1. Au$_2$La$_3$ [C2/m]: DFT (r2SCAN) plasma frequency 3.06 eV, rms Fermi velocity 3.32 ×10⁵ m/s, resistivity times mean free path 18.4 ×10⁻¹⁶ Ω m², lowest plasma frequency 2.63 eV, highest plasma frequency 3.31 eV, resistivity times mean free path along best axis 16.4 ×10⁻¹⁶ Ω m²
2. Al$_5$Ni$_2$Ti$_4$ [P2/m]: DFT (r2SCAN) plasma frequency 2.73 eV, rms Fermi velocity 2.93 ×10⁵ m/s, resistivity times mean free path 21.2 ×10⁻¹⁶ Ω m², lowest plasma frequency 2.09 eV, highest plasma frequency 3.49 eV, resistivity times mean free path along best axis 14.4 ×10⁻¹⁶ Ω m²
3. Au$_3$CuBa$_4$ [Pmm2]: DFT (r2SCAN) plasma frequency 3.65 eV, rms Fermi velocity 4.90 ×10⁵ m/s, resistivity times mean free path 19.2 ×10⁻¹⁶ Ω m², lowest plasma frequency 2.64 eV, highest plasma frequency 4.42 eV, resistivity times mean free path along best axis 13.5 ×10⁻¹⁶ Ω m²
4. Cu$_3$Pd$_{12}$Rh [P4/mmm]: DFT (r2SCAN) plasma frequency 4.83 eV, rms Fermi velocity 3.54 ×10⁵ m/s, resistivity times mean free path 9.56 ×10⁻¹⁶ Ω m², lowest plasma frequency 4.23 eV, highest plasma frequency 5.10 eV, resistivity times mean free path along best axis 8.54 ×10⁻¹⁶ Ω m²
5. Al$_7$Sr [Fm$\bar{3}$m]: DFT (r2SCAN) plasma frequency 6.89 eV, rms Fermi velocity 10.8 ×10⁵ m/s, resistivity times mean free path 12.3 ×10⁻¹⁶ Ω m²
6. AuPtBa$_2$As$_2$ [P$\bar{6}$m2]: r2SCAN+rVV10 plasma frequency 3.38 eV, rms Fermi velocity 7.18 ×10⁵ m/s, resistivity times mean free path 33.1 ×10⁻¹⁶ Ω m², lowest plasma frequency 0.23 eV, highest plasma frequency 4.14 eV, resistivity times mean free path along best axis 22.1 ×10⁻¹⁶ Ω m²
7. Ga$_2$YbGe$_3$ [Cmc2$_1$]: DFT (r2SCAN) plasma frequency 1.16 eV, rms Fermi velocity 2.49 ×10⁵ m/s, resistivity times mean free path 100 ×10⁻¹⁶ Ω m², lowest plasma frequency 0.76 eV, highest plasma frequency 1.49 eV, resistivity times mean free path along best axis 69.8 ×10⁻¹⁶ Ω m²
8. Zn$_4$RhMn [Immm]: DFT (r2SCAN) plasma frequency 3.58 eV, rms Fermi velocity 5.61 ×10⁵ m/s, resistivity times mean free path 22.7 ×10⁻¹⁶ Ω m², lowest plasma frequency 2.72 eV, highest plasma frequency 4.79 eV, resistivity times mean free path along best axis 13.1 ×10⁻¹⁶ Ω m²